First-principles data

| compound | case | theory | remark | result |
|---|---|---|---|---|
| OH-terminated α-cristobalite SiO2(101) bearing 4.9 single Si–OH groups per square nanometer | C atom (in a molecule with no bond to the surface; bonded to 3 H and N; one of 4 alike) of intact adsorbed Hf(NEtMe)4, surface coverage 0.61 nm⁻² | HSE06 ΔSCF on r2SCAN+rVV10 geometries | its lab check passed, but had no case like this; at best metastable, as a reacted form is lower | binding energy Eb of the carbon 1s level with respect to the vacuum level of the surface without adsorbates (calibrated to one measured line) 290.84 eV |
| pristine Ru(0001) | C atom (bonded to 3 H and C, and to Ru of the surface) of intact adsorbed acetylacetone (enol), surface coverage 0.99 nm⁻² | r2SCAN ΔSCF on r2SCAN+rVV10 geometries | its lab check passed, but had no case like this | BE(C 1s) relative to the Fermi edge with single-line experimental calibration 285.01 eV |
| hydroxylated monoclinic HfO2(-111) surface (2.3 terminal OH/nm², 2.3 bridging OH/nm²) | C atom (bonded to 2 F and 2 C; one of 4 alike) of intact adsorbed octafluorocyclobutane, surface coverage 0.76 nm⁻² | PBEsol ΔSCF on r2SCAN+rVV10 geometries | its lab check passed, but had no case like this | binding energy Eb of the carbon 1s level with respect to the vacuum level of the surface without adsorbates (calibrated to one measured line) 296.44 eV |